Computed values

formula & space group & system & theory & remark & result & experiment \\
\hline
orthorhombic CaGaAlS4 (calcium gallium aluminum sulfide) & #63 & - & DFT-HSE06 & - & theoretical smallest direct gap 2.846 eV & - \\
orthorhombic Sr2PdO4 (strontium palladium oxide) & #65 & - & DFT-PBEsol & doubtful & static dielectric constant ε_0 12 & - \\
trigonal Sc2S2Te & #164 & - & DFT (LDA) & - & volume 21 Å^3/atom & - \\
trigonal Ti2CrSiC4 & #156 & - & TM & - & net magnetic moment μ 0.2 μB/atom & - \\
TiO2 & I4/mmm & - & GW (G0W0@r²SCAN) & - & theoretical E_gap 5.8 eV & TiO2 (phase not stated): band gap = 3.2 eV (bulk) \\
LiAgC2 & P-6m2 & - & DFT (LDA) & - & theoretical E_gap 0.8 eV & - \\
tetragonal Li6SbAs & #129 & periodic 2/2 multilayer & DFT-PBEsol & doubtful & static dielectric constant ε_0 21 & - \\
tetragonal HgZnSn2Sb4 (mercury zinc tin antimonide) & #82 & [110], [001] shear strain component = +1.5% & DFT-PBEsol & - & frequency of the lowest Γ-point optical mode (negative values denote imaginary frequencies) 30.48 1/cm & - \\
orthorhombic InGaAsSb & #25 & - & DFT-r2SCAN & without LO-TO splitting & highest phonon wavenumber at q = 0 (without LO–TO splitting) 224 1/cm & - \\
rhombohedral Mg2Cu3As (magnesium copper arsenide) & #166 & - & DFT-PBEsol & - & enthalpy of formation -0.2 eV atom⁻¹ & - \\
cubic TiS2 & Fd-3m & - & DFT-PBEsol & - & frequency of the lowest Γ-point optical mode (negative values denote imaginary frequencies) 76.16 1/cm & - \\
L12 Co3Nb & #221 & - & MACE-MPA-0 (machine-learned potential) & without LO-TO splitting & highest phonon wavenumber at q = 0 (without LO–TO splitting) 242 1/cm & - \\